Within SevenNet-0 (machine-learned potential), tungsten chromium silicide (WCrSi4) in Cmmm (remark: without LO-TO splitting) is found to have a highest zone-center phonon of 425 cm⁻¹. half-Heusler TiNiSi was studied in PET-OMat-S (machine-learned potential) (remark: without LO-TO splitting), where its highest zone-center phonon equals 334 cm⁻¹. TiMoC in P3m1 was studied in PET-OMAD-S (machine-learned potential) (remark: without LO-TO splitting), where its highest zone-center phonon equals 670 cm⁻¹. Within PET-OMat-S+D3(BJ) (machine-learned potential), Bi2 Sb4 Se3 Te6 in C2/m (remark: without LO-TO splitting) is found to have a highest zone-center phonon of 171 cm⁻¹. NiCuAl in I4mm was studied in MACE-MPA-0 (machine-learned potential) (remark: without LO-TO splitting), where its highest zone-center phonon equals 291 cm⁻¹. lithium thallium germanide (LiTlGe) in P6_3mc was studied in MACE-MPA-0 (machine-learned potential) (remark: without LO-TO splitting), where its highest zone-center phonon equals 183 cm⁻¹. Within DFT (PBEsol), MgGeN2 (magnesium germanium nitride) in P3m1 (remark: without LO-TO splitting) is found to have a highest zone-center phonon of 832 cm⁻¹. SnGeSSe in R3m was studied in PET-MAD-S 1.6 (machine-learned potential) (remark: doubtful: it relaxed to a cell whose proportions differ from the given one's by over 8%; without LO-TO splitting), where its highest zone-center phonon equals 241 cm⁻¹. Within DFT (PBE), ordered Hf0.5Zr0.5N in C2/m (remark: without LO-TO splitting) is found to have a highest zone-center phonon of 628 cm⁻¹. Co1 Ge1 Pt1 Si1 in Pmc2_1 was studied in PET-OMat-S (machine-learned potential) (remark: without LO-TO splitting), where its highest zone-center phonon equals 384 cm⁻¹. Within DFT (PBE), La2NiSnO6 in P21/c (remark: without LO-TO splitting) is found to have a highest zone-center phonon of 575 cm⁻¹. barium calcium fluoride (BaCa2F6) in Immm was studied in PET-MAD-S 1.6 (machine-learned potential) (remark: without LO-TO splitting), where its highest zone-center phonon equals 367 cm⁻¹. C1 K2 Sn2 Te1 in P3m1 was studied in PET-OMat-S (machine-learned potential) (remark: without LO-TO splitting), where its highest zone-center phonon equals 361 cm⁻¹. Within DFT (PBE), IrRhNiAl3 intermetallic in P4mm (remark: without LO-TO splitting) is found to have a highest zone-center phonon of 397 cm⁻¹. As1 Ga3 P1 Sb1 in Imm2 was studied in PET-OMat-S+D3(BJ) (machine-learned potential) (remark: without LO-TO splitting), where its highest zone-center phonon equals 329 cm⁻¹. lanthanum yttrium lutetium oxide (La2YLuO6) in P3m1 was studied in DFT (PBEsol) (remark: without LO-TO splitting), where its highest zone-center phonon equals 568 cm⁻¹. TaW6 intermetallic in C2/m was studied in SevenNet-0 (machine-learned potential) (remark: without LO-TO splitting), where its highest zone-center phonon equals 158 cm⁻¹. Within SevenNet-0 (machine-learned potential), lead tin oxide (PbSn3O8) in Cmmm (remark: without LO-TO splitting) is found to have a highest zone-center phonon of 665 cm⁻¹. SnGeBi4Se8 in Cm was studied in PET-OMAD-S+D3(BJ) (machine-learned potential) (remark: without LO-TO splitting), where its highest zone-center phonon equals 196 cm⁻¹. ordered Hg0.8Zn0.2Se in R3m was studied in Stillinger-Weber (force field) (remark: without LO-TO splitting), where its highest zone-center phonon equals 310 cm⁻¹. Within DFT (PBE), Ba1 S1 Se1 in Cc (remark: without LO-TO splitting) is found to have a highest zone-center phonon of 331 cm⁻¹. Al1 C1 In1 Te1 in R3m was studied in DFT (PBEsol) (remark: without LO-TO splitting), where its highest zone-center phonon equals 687 cm⁻¹. CoPtNi intermetallic in P3m1 was studied in MACE-MPA-0 (machine-learned potential) (remark: without LO-TO splitting), where its highest zone-center phonon equals 248 cm⁻¹. Be3 S2 Te2 Zn1 in R3m was studied in DFT (r2SCAN) (remark: without LO-TO splitting), where its highest zone-center phonon equals 598 cm⁻¹.